{"formula": "AlPt₅Zr", "sg": "#123", "xc": "DFT-r2SCAN", "states at the Fermi level [per eV per atom]": 0.27}
{"formula": "Y₈Sb₃PTe₄", "sg": "#166", "xc": "r2SCAN+rVV10", "states at the Fermi level [per eV per atom]": 0.44}
{"formula": "Y4O", "sg": "Pm-3m", "xc": "DFT-r2SCAN", "states at the Fermi level [per eV per atom]": 0.77}
{"formula": "Sc₃Ce₂Si₄", "sg": "#62", "xc": "DFT-r2SCAN", "states at the Fermi level [per eV per atom]": 0.94}
{"formula": "PtPd₃Mn", "sg": "#63", "xc": "DFT-r2SCAN", "states at the Fermi level [per eV per atom]": 0.92}
{"formula": "Sn₂KP₂", "sg": "#166", "xc": "r2SCAN+rVV10", "states at the Fermi level [per eV per atom]": 0.29}
{"formula": "CaHfIr2", "sg": "P4/mmm", "xc": "DFT-r2SCAN", "states at the Fermi level [per eV per atom]": 0.29}
{"formula": "ZrCuGa5", "sg": "P4/mmm", "xc": "DFT-r2SCAN", "states at the Fermi level [per eV per atom]": 0.35}